[LAK] Fe₅CoAl₂ in Pbam (remark: doubtful: it includes the strain energy of another functional's geometry): formation energy per atom = -0.1 eV per atom